Simulation summary

Q: What does HSE06 on r2SCAN geometries give for the recoil ejection of SiH2 from the surface of H-modified Si(100) (8.5 H atoms/nm² added to the clean p(2×2) buckled-dimer surface) (kick along the outward normal to the group SiH2 as a whole, which has 2 Si-Si bonds to the surface and whose Si lies 1.28 Å below the highest atom, 1.18 nm² cell at 0 K) (remark: the same calculation in r2SCAN missed its lab check on differences between elements' cohesive energies)?
A: The unrelaxed removal energy of neutral SiH2 (all atoms fixed) is 5.05 eV.

Q: What does RPBE on r2SCAN geometries give for the recoil ejection of H2O from the surface of initially bare amorphous HfO2, then with 5.0 HBr per nm² added (kick along the outward normal to the group H2O as a whole, which has 1 O-Hf bond to the surface and whose O lies 3.60 Å below the highest atom, 1.19 nm² cell at 0 K) (remark: not checked against measurements; a learned potential made the glass)?
A: The unrelaxed removal energy of neutral H2O (all atoms fixed) is 0.69 eV.